Simulation summary

At the a collision-limit estimate on ωB97M(2)//PBE0-D3(BJ) level, the gas-phase reaction YCp2(tBu) → YCp2 + tBu (remark: not checked against measurements) shows a maximum possible log10 k∞ at 200 °C, k∞ in s⁻¹ of -5.9, a maximum possible log10 k∞ at 300 °C, k∞ in s⁻¹ of -1.3 and a maximum possible log10 k∞ at 400 °C, k∞ in s⁻¹ of 1.9.

At the a collision-limit estimate on ωB97M-V//PBE0-D3(BJ) level, the gas-phase reaction GaCl3(py) → GaCl3 + pyridine (py: pyridine) (remark: not checked against measurements) shows a maximum possible log10 k∞ at 200 °C, k∞ in s⁻¹ of 2.0, a maximum possible log10 k∞ at 300 °C, k∞ in s⁻¹ of 4.8 and a maximum possible log10 k∞ at 400 °C, k∞ in s⁻¹ of 6.7.

According to a collision-limit estimate on r2SCAN-D4//PBE0-D3(BJ), the gas-phase reaction SbPhCl2 → SbCl2 + Ph (remark: not checked against measurements) has a maximum possible log10 k∞ at 200 °C, k∞ in s⁻¹ of -9.5, a maximum possible log10 k∞ at 300 °C, k∞ in s⁻¹ of -4.5 and a maximum possible log10 k∞ at 400 °C, k∞ in s⁻¹ of -1.0.

According to a collision-limit estimate on CCSD(T)//PBE0-D3(BJ), the gas-phase reaction SiH2(NEt2)2 → SiH2(NEt2) + NEt2 (remark: not checked against measurements) has a maximum possible log10 k∞ at 200 °C, k∞ in s⁻¹ of -22.2, a maximum possible log10 k∞ at 300 °C, k∞ in s⁻¹ of -14.7 and a maximum possible log10 k∞ at 400 °C, k∞ in s⁻¹ of -9.4.

At the a collision-limit estimate on ωB97M(2)//PBE0-D3(BJ) level, the gas-phase reaction Lu(NEtMe)3 → Lu(NEtMe)2 + NEtMe (remark: not checked against measurements) shows a maximum possible log10 k∞ at 200 °C, k∞ in s⁻¹ of -17.1, a maximum possible log10 k∞ at 300 °C, k∞ in s⁻¹ of -10.5 and a maximum possible log10 k∞ at 400 °C, k∞ in s⁻¹ of -5.8.

According to a collision-limit estimate on r2SCAN-D4//PBE0-D3(BJ), the gas-phase reaction NiCl2(thf) → NiCl2 + THF (thf: tetrahydrofuran) (remark: not checked against measurements) has a maximum possible log10 k∞ at 200 °C, k∞ in s⁻¹ of 6.7, a maximum possible log10 k∞ at 300 °C, k∞ in s⁻¹ of 8.5 and a maximum possible log10 k∞ at 400 °C, k∞ in s⁻¹ of 9.8.

According to a collision-limit estimate on ωB97M-V//PBE0-D3(BJ), the gas-phase reaction AgCl(vtms) → AgCl + SiMe3(vinyl) (vtms: vinyltrimethylsilane) (remark: not checked against measurements) has a maximum possible log10 k∞ at 200 °C, k∞ in s⁻¹ of 4.8, a maximum possible log10 k∞ at 300 °C, k∞ in s⁻¹ of 7.1 and a maximum possible log10 k∞ at 400 °C, k∞ in s⁻¹ of 8.8.

According to a collision-limit estimate on ωB97M-V//PBE0-D3(BJ), the gas-phase reaction SiH3(OSiH3) → SiH2(OSiH3) + H (remark: not checked against measurements) has a maximum possible log10 k∞ at 200 °C, k∞ in s⁻¹ of -25.8, a maximum possible log10 k∞ at 300 °C, k∞ in s⁻¹ of -18.2 and a maximum possible log10 k∞ at 400 °C, k∞ in s⁻¹ of -12.9.

According to a collision-limit estimate on ωB97M(2)//PBE0-D3(BJ), the gas-phase reaction TiCpF3 → TiCpF2 + F (remark: not checked against measurements) has a maximum possible log10 k∞ at 200 °C, k∞ in s⁻¹ of -38.4, a maximum possible log10 k∞ at 300 °C, k∞ in s⁻¹ of -28.5 and a maximum possible log10 k∞ at 400 °C, k∞ in s⁻¹ of -21.5.

According to a collision-limit estimate on ωB97M(2)//PBE0-D3(BJ), the gas-phase reaction Cu(hfac)2(py) → Cu(hfac)2 + pyridine (hfac: hexafluoroacetylacetonato, py: pyridine) (remark: not checked against measurements) has a maximum possible log10 k∞ at 200 °C, k∞ in s⁻¹ of 9.3, a maximum possible log10 k∞ at 300 °C, k∞ in s⁻¹ of 10.8 and a maximum possible log10 k∞ at 400 °C, k∞ in s⁻¹ of 11.9.

At the a collision-limit estimate on CCSD(T)//PBE0-D3(BJ) level, the gas-phase reaction SrCl2 → SrCl + Cl (remark: not checked against measurements) shows a maximum possible log10 k∞ at 200 °C, k∞ in s⁻¹ of -35.7, a maximum possible log10 k∞ at 300 °C, k∞ in s⁻¹ of -26.7 and a maximum possible log10 k∞ at 400 °C, k∞ in s⁻¹ of -20.4.

According to a collision-limit estimate on ωB97M(2)//PBE0-D3(BJ), the gas-phase reaction Zr(vinyl)(OMe)3 → Zr(OMe)3 + vinyl (remark: not checked against measurements) has a maximum possible log10 k∞ at 200 °C, k∞ in s⁻¹ of -17.4, a maximum possible log10 k∞ at 300 °C, k∞ in s⁻¹ of -10.9 and a maximum possible log10 k∞ at 400 °C, k∞ in s⁻¹ of -6.4.

At the a collision-limit estimate on CCSD(T)//PBE0-D3(BJ) level, the gas-phase reaction AsCl2(NH2) → AsCl2 + NH2 (remark: not checked against measurements) shows a maximum possible log10 k∞ at 200 °C, k∞ in s⁻¹ of -13.7, a maximum possible log10 k∞ at 300 °C, k∞ in s⁻¹ of -8.2 and a maximum possible log10 k∞ at 400 °C, k∞ in s⁻¹ of -4.4.

At the a collision-limit estimate on CCSD(T)//PBE0-D3(BJ) level, the gas-phase reaction Ba(NEtMe)2 → Ba(NEtMe) + NEtMe (remark: not checked against measurements) shows a maximum possible log10 k∞ at 200 °C, k∞ in s⁻¹ of -9.2, a maximum possible log10 k∞ at 300 °C, k∞ in s⁻¹ of -4.2 and a maximum possible log10 k∞ at 400 °C, k∞ in s⁻¹ of -0.6.

According to a collision-limit estimate on ωB97M-V//PBE0-D3(BJ), the gas-phase reaction Rh(thd)(CO)2 → Rh(thd)(CO) + CO (thd: 2,2,6,6-tetramethyl-3,5-heptanedionato) (remark: not checked against measurements) has a maximum possible log10 k∞ at 200 °C, k∞ in s⁻¹ of -3.5, a maximum possible log10 k∞ at 300 °C, k∞ in s⁻¹ of 0.3 and a maximum possible log10 k∞ at 400 °C, k∞ in s⁻¹ of 3.0.

At the a collision-limit estimate on CCSD(T)//PBE0-D3(BJ) level, the gas-phase reaction NbCl4(SMe) → NbCl4 + SMe (remark: not checked against measurements) shows a maximum possible log10 k∞ at 200 °C, k∞ in s⁻¹ of -3.7, a maximum possible log10 k∞ at 300 °C, k∞ in s⁻¹ of 0.2 and a maximum possible log10 k∞ at 400 °C, k∞ in s⁻¹ of 2.9.

According to a collision-limit estimate on ωB97M-V//PBE0-D3(BJ), the gas-phase reaction [SrH2]2 → 2 SrH2 (remark: not checked against measurements) has a maximum possible log10 k∞ at 200 °C, k∞ in s⁻¹ of -8.1, a maximum possible log10 k∞ at 300 °C, k∞ in s⁻¹ of -3.6 and a maximum possible log10 k∞ at 400 °C, k∞ in s⁻¹ of -0.5.

At the a collision-limit estimate on PBE0-D3(BJ) level, the gas-phase reaction P(OH) → P + OH (remark: not checked against measurements) shows a maximum possible log10 k∞ at 200 °C, k∞ in s⁻¹ of -25.1, a maximum possible log10 k∞ at 300 °C, k∞ in s⁻¹ of -18.0 and a maximum possible log10 k∞ at 400 °C, k∞ in s⁻¹ of -13.1.

According to a collision-limit estimate on r2SCAN-D4//PBE0-D3(BJ), the gas-phase reaction ZrI(NMe2)3 → ZrI(NMe2)2 + NMe2 (remark: not checked against measurements) has a maximum possible log10 k∞ at 200 °C, k∞ in s⁻¹ of -19.2, a maximum possible log10 k∞ at 300 °C, k∞ in s⁻¹ of -12.3 and a maximum possible log10 k∞ at 400 °C, k∞ in s⁻¹ of -7.5.

According to a collision-limit estimate on CCSD(T)//PBE0-D3(BJ), the gas-phase reaction ZrCl3(hmds) → ZrCl3 + hmds (hmds: bis(trimethylsilyl)amido) (remark: not checked against measurements) has a maximum possible log10 k∞ at 200 °C, k∞ in s⁻¹ of -30.0, a maximum possible log10 k∞ at 300 °C, k∞ in s⁻¹ of -21.2 and a maximum possible log10 k∞ at 400 °C, k∞ in s⁻¹ of -15.0.

At the a collision-limit estimate on r2SCAN-D4//PBE0-D3(BJ) level, the gas-phase reaction TiMeCl3 → TiCl3 + Me (remark: not checked against measurements) shows a maximum possible log10 k∞ at 200 °C, k∞ in s⁻¹ of -6.9, a maximum possible log10 k∞ at 300 °C, k∞ in s⁻¹ of -2.7 and a maximum possible log10 k∞ at 400 °C, k∞ in s⁻¹ of 0.3.

According to a collision-limit estimate on r2SCAN-D4//PBE0-D3(BJ), the gas-phase reaction TeH(hmds) → TeH + hmds (hmds: bis(trimethylsilyl)amido) (remark: not checked against measurements; spin-orbit coupling is treated only roughly) has a maximum possible log10 k∞ at 200 °C, k∞ in s⁻¹ of -3.8, a maximum possible log10 k∞ at 300 °C, k∞ in s⁻¹ of 0.0 and a maximum possible log10 k∞ at 400 °C, k∞ in s⁻¹ of 2.7.

According to a collision-limit estimate on r2SCAN-D4//PBE0-D3(BJ), the gas-phase reaction LaCp3(NH2Me) → LaCp3 + MeNH2 (remark: not checked against measurements) has a maximum possible log10 k∞ at 200 °C, k∞ in s⁻¹ of 8.7, a maximum possible log10 k∞ at 300 °C, k∞ in s⁻¹ of 10.2 and a maximum possible log10 k∞ at 400 °C, k∞ in s⁻¹ of 11.3.

At the a collision-limit estimate on ωB97M(2)//PBE0-D3(BJ) level, the gas-phase reaction [NiI2]2 → 2 NiI2 (remark: not checked against measurements; a ground state's spin is unsure) shows a maximum possible log10 k∞ at 200 °C, k∞ in s⁻¹ of 1.0, a maximum possible log10 k∞ at 300 °C, k∞ in s⁻¹ of 4.0 and a maximum possible log10 k∞ at 400 °C, k∞ in s⁻¹ of 6.0.

According to a collision-limit estimate on ωB97M(2)//PBE0-D3(BJ), the gas-phase reaction CoCp(C2H4)(CO) → CoCp(CO) + C2H4 (remark: not checked against measurements; far from the other functionals) has a maximum possible log10 k∞ at 200 °C, k∞ in s⁻¹ of -8.5, a maximum possible log10 k∞ at 300 °C, k∞ in s⁻¹ of -3.7 and a maximum possible log10 k∞ at 400 °C, k∞ in s⁻¹ of -0.3.

According to a collision-limit estimate on PBE0-D3(BJ), the gas-phase reaction AlCl2(NEt2) → AlCl2 + NEt2 (remark: not checked against measurements) has a maximum possible log10 k∞ at 200 °C, k∞ in s⁻¹ of -20.3, a maximum possible log10 k∞ at 300 °C, k∞ in s⁻¹ of -13.3 and a maximum possible log10 k∞ at 400 °C, k∞ in s⁻¹ of -8.4.

According to a collision-limit estimate on CCSD(T)//PBE0-D3(BJ), the gas-phase reaction [SnEt2]2 → 2 SnEt2 (remark: not checked against measurements) has a maximum possible log10 k∞ at 200 °C, k∞ in s⁻¹ of 4.6, a maximum possible log10 k∞ at 300 °C, k∞ in s⁻¹ of 7.1 and a maximum possible log10 k∞ at 400 °C, k∞ in s⁻¹ of 8.9.

At the a collision-limit estimate on PBE0-D3(BJ) level, the gas-phase reaction SiMe3(iBu) → SiMe3 + iBu (remark: not checked against measurements) shows a maximum possible log10 k∞ at 200 °C, k∞ in s⁻¹ of -18.9, a maximum possible log10 k∞ at 300 °C, k∞ in s⁻¹ of -12.1 and a maximum possible log10 k∞ at 400 °C, k∞ in s⁻¹ of -7.3.

According to a collision-limit estimate on PBE0-D3(BJ), the gas-phase reaction SbMe2(SMe) → SbMe2 + SMe (remark: not checked against measurements) has a maximum possible log10 k∞ at 200 °C, k∞ in s⁻¹ of -9.3, a maximum possible log10 k∞ at 300 °C, k∞ in s⁻¹ of -4.6 and a maximum possible log10 k∞ at 400 °C, k∞ in s⁻¹ of -1.2.

At the a collision-limit estimate on r2SCAN-D4//PBE0-D3(BJ) level, the gas-phase reaction [GaEt]2 → 2 GaEt (remark: not checked against measurements) shows a maximum possible log10 k∞ at 200 °C, k∞ in s⁻¹ of 10.4, a maximum possible log10 k∞ at 300 °C, k∞ in s⁻¹ of 11.8 and a maximum possible log10 k∞ at 400 °C, k∞ in s⁻¹ of 12.8.

At the a collision-limit estimate on PBE0-D3(BJ) level, the gas-phase reaction Ta(CF3)Cl4 → TaCl4 + CF3 (remark: not checked against measurements) shows a maximum possible log10 k∞ at 200 °C, k∞ in s⁻¹ of -1.6, a maximum possible log10 k∞ at 300 °C, k∞ in s⁻¹ of 2.0 and a maximum possible log10 k∞ at 400 °C, k∞ in s⁻¹ of 4.5.

According to a collision-limit estimate on ωB97M(2)//PBE0-D3(BJ), the gas-phase reaction Nb(nPr)Cl4 → NbCl4 + nPr (remark: not checked against measurements) has a maximum possible log10 k∞ at 200 °C, k∞ in s⁻¹ of 2.0, a maximum possible log10 k∞ at 300 °C, k∞ in s⁻¹ of 5.2 and a maximum possible log10 k∞ at 400 °C, k∞ in s⁻¹ of 7.4.